Computed values

With HSE06 hybrid DFT, we obtain for IrU$_3$Rb$_2$O$_{12}$ (R-3m) a theoretical band gap of 1.37 eV.